We ran r2SCAN on orthorhombic InNiMg₄ (Immm, No. 71) and found that its elastic constant (C11) is 102 GPa, its elastic constant (C12) is 27.8 GPa, its elastic constant (C13) is 13.8 GPa, its elastic constant (C22) is 77.8 GPa, its elastic constant (C23) is 39.0 GPa and its elastic constant (C33) is 97.1 GPa. We ran r2SCAN on orthorhombic Sn₈AuLa₄ (Pmm2, No. 25) and found that its elastic constant (C44) is 36.4 GPa, its elastic constant (C55) is 37.6 GPa and its elastic constant (C66) is 47.5 GPa. When Y2PtAg3 (Pmm2) is calculated with r2SCAN, the elastic constant (C44) is 0.3 GPa, the elastic constant (C55) is 13.8 GPa and the elastic constant (C66) is 23.3 GPa. We ran r2SCAN on Sc6PtZn5 (Cmmm) and found that its elastic constant (C11) is 172 GPa, its elastic constant (C12) is 27.9 GPa, its elastic constant (C13) is 71.9 GPa, its elastic constant (C22) is 175 GPa, its elastic constant (C23) is 69.8 GPa and its elastic constant (C33) is 134 GPa. We ran r2SCAN on monoclinic UK₂TeO₇ (P2₁/c, No. 14) and found that its elastic constant (C46) is 4.1 GPa. When tetragonal Ru₂SmP₂ (I4/mmm, No. 139) is calculated with r2SCAN, the elastic constant (C11) is 340 GPa, the elastic constant (C12) is 135 GPa, the elastic constant (C13) is 86.1 GPa, the elastic constant (C33) is 175 GPa, the elastic constant (C44) is 93.5 GPa and the elastic constant (C66) is 159 GPa. When Co3AlSi5 (C2/c) is calculated with r2SCAN, the elastic constant (C11) is 259 GPa, the elastic constant (C12) is 152 GPa, the elastic constant (C13) is 130 GPa, the elastic constant (C22) is 252 GPa, the elastic constant (C23) is 143 GPa and the elastic constant (C33) is 270 GPa. We ran r2SCAN on MgPdSi (P21/c) and found that its elastic constant (C44) is 56.5 GPa, its elastic constant (C55) is 38.4 GPa, its elastic constant (C66) is 30.4 GPa, its elastic constant (C15) is 3.9 GPa, its elastic constant (C25) is 1.9 GPa and its elastic constant (C35) is 4.4 GPa. We ran r2SCAN+rVV10 on monoclinic C₁₆H₃₀N₂O₄ (C2, No. 5) and found that its elastic constant (C11) is 16.2 GPa, its elastic constant (C12) is 9.4 GPa, its elastic constant (C13) is 5.0 GPa, its elastic constant (C22) is 13.3 GPa, its elastic constant (C23) is 7.1 GPa and its elastic constant (C33) is 27.7 GPa. When rhombohedral Mn₃NiCu₂O₈ (R-3m, No. 166) is calculated with r2SCAN+U, the elastic constant (C11) is 257 GPa, the elastic constant (C12) is 127 GPa, the elastic constant (C13) is 126 GPa, the elastic constant (C33) is 278 GPa, the elastic constant (C44) is 49.5 GPa and the elastic constant (C14) is 15.8 GPa. We ran r2SCAN+rVV10 on monoclinic C₈H₈Br₄ (P2₁/c, No. 14) and found that its elastic constant (C11) is 26.5 GPa, its elastic constant (C12) is 8.9 GPa, its elastic constant (C13) is 4.7 GPa, its elastic constant (C22) is 19.7 GPa, its elastic constant (C23) is 9.5 GPa and its elastic constant (C33) is 22.5 GPa. We ran r2SCAN on triclinic InMnTl₂O₆ (P1, No. 1) and found that its elastic constant (C45) is -2.4 GPa, its elastic constant (C46) is -8.0 GPa and its elastic constant (C56) is -2.7 GPa. When olivine CoLiPO₄ is calculated with r2SCAN+U, the elastic constant (C11) is 161 GPa, the elastic constant (C12) is 73.9 GPa, the elastic constant (C13) is 62.3 GPa, the elastic constant (C22) is 192 GPa, the elastic constant (C23) is 49.7 GPa and the elastic constant (C33) is 205 GPa. When tetragonal AlZnNi₆ (P4/mmm, No. 123) is calculated with r2SCAN, the elastic constant (C11) is 257 GPa, the elastic constant (C12) is 169 GPa, the elastic constant (C13) is 167 GPa, the elastic constant (C33) is 259 GPa, the elastic constant (C44) is 141 GPa and the elastic constant (C66) is 141 GPa. We ran r2SCAN on triclinic Rb₂UO₂Cl₄·2H₂O (P-1, No. 2) and found that its elastic constant (C45) is -0.3 GPa, its elastic constant (C46) is -0.2 GPa and its elastic constant (C56) is -3.1 GPa. When tetragonal Nb₄Ba₄O₁₁ (P4/mmm, No. 123) is calculated with r2SCAN, the elastic constant (C11) is 313 GPa, the elastic constant (C12) is 140 GPa, the elastic constant (C13) is 83.1 GPa, the elastic constant (C33) is 242 GPa, the elastic constant (C44) is 73.5 GPa and the elastic constant (C66) is 118 GPa. When monoclinic LaCN₂F (P2₁/m, No. 11) is calculated with r2SCAN, the elastic constant (C44) is 36.0 GPa, the elastic constant (C55) is 49.1 GPa, the elastic constant (C66) is 55.2 GPa, the elastic constant (C15) is -53.8 GPa, the elastic constant (C25) is 0.1 GPa and the elastic constant (C35) is -17.1 GPa. When orthorhombic GaNa₃P₂ (Ibam, No. 72) is calculated with r2SCAN, the elastic constant (C11) is 30.2 GPa, the elastic constant (C12) is 24.7 GPa, the elastic constant (C13) is 14.8 GPa, the elastic constant (C22) is 52.3 GPa, the elastic constant (C23) is 25.3 GPa and the elastic constant (C33) is 47.6 GPa. We ran r2SCAN+U on CrNaSi₂O₆ pyroxene and found that its elastic constant (C44) is 75.1 GPa, its elastic constant (C55) is 58.3 GPa, its elastic constant (C66) is 103 GPa, its elastic constant (C15) is 15.3 GPa, its elastic constant (C25) is 8.4 GPa and its elastic constant (C35) is 11.9 GPa. We ran r2SCAN+rVV10 on triclinic AlBa₂S₄ (P-1, No. 2) and found that its elastic constant (C45) is 0.2 GPa, its elastic constant (C46) is 0.7 GPa and its elastic constant (C56) is -4.1 GPa. We ran r2SCAN on monoclinic Ta₆MgC₃S₆ (C2/m, No. 12) and found that its elastic constant (C44) is 43.6 GPa, its elastic constant (C55) is 43.5 GPa, its elastic constant (C66) is 102 GPa, its elastic constant (C15) is 4.5 GPa, its elastic constant (C25) is -4.1 GPa and its elastic constant (C35) is 0.1 GPa. We ran r2SCAN+rVV10 on tetragonal CuAg₂SiTe₄ (I-4, No. 82) and found that its elastic constant (C16) is -0.3 GPa. We ran r2SCAN on monoclinic AgCsP₂O₆ (P2₁/c, No. 14) and found that its elastic constant (C46) is 3.4 GPa. When La3Ni2Zn2Si4 (Immm) is calculated with r2SCAN, the elastic constant (C44) is 58.1 GPa, the elastic constant (C55) is 67.7 GPa and the elastic constant (C66) is 60.8 GPa.